PBEsol run on KBa2SbO5 (Immm) finished: static k value = 21.7
HSE06 run on VMo2Mn (F-43m) (remark: without LO-TO splitting) finished: highest-frequency Γ mode without LO–TO splitting = 278 cm-1
PBEsol run on Na2H2Cl3F (Pm, No. 6) finished: volume = 19.0 Å³/atom
MACE-MPA-0 (machine-learned potential) run on B4Al3Sb4As3 (R3m, No. 160) finished: Hill-averaged shear modulus GH = 34.36 GPa, Young's modulus (Voigt–Reuss–Hill average) = 90.70 GPa, elastic stiffness constant C11 = 125.5 GPa, elastic stiffness constant C12 = 56.19 GPa, elastic stiffness constant C13 = 57.99 GPa, elastic stiffness constant C33 = 166.2 GPa
r2SCAN run on CoCr2 (Fd-3m, No. 227), -1% biaxial strain in the (111) plane (remark: doubtful: the average over energy may be far from the value at the Fermi level itself, and can even change the other way) finished: DOS within ~0.2 eV of EF = 0.919 states/eV per atom
HSEsol run on RuScBa2O6 (Fm-3m, No. 225) (remark: not the ground state) finished: lowest zone-centre optic mode frequency (negative when imaginary) = 124.1 cm-1
PBEsol run on BiLaCaTe (R3m, No. 160) finished: E_form = -1.30 eV atom⁻¹
HSE06 run on Ca2AsH (P-3m1, No. 164) finished: calculated band gap = 1.15 eV